Calculated properties

Q: What does HSE06 give for vacant As site near the boundary between Al2O3 and In0.5Ga0.5As(110) (0.6 Å into the In0.5Ga0.5As from interface 1, the upper (110) face of In0.5Ga0.5As against Al2O3, at a site bonded to 1 Al + 2 Ga + 1 In) (remark: one site in one model; includes a wider rearrangement of the stack; not converged with the cell's size; this method missed its lab check)?
A: The effective correlation energy U_eff at charge state 0 is -0.35 eV.

Task: estimate the r2SCAN result for a Si vacancy near the interface of nitridated SiO2 with the polar faces of 4H-SiC (0.6 Å into the 4H-SiC from interface 1, the Si face, (0001), of 4H-SiC against nitrided SiO2, at a site bonded to 3 C + 1 N) (remark: one site in one model; the defect moves or rebonds away from this site; a broken-symmetry spin state; the same calculation in HSE06 missed its lab check).
Answer: effective correlation energy U_eff at charge state 0 -0.12 eV and effective correlation energy U_eff at charge state -1 0.29 eV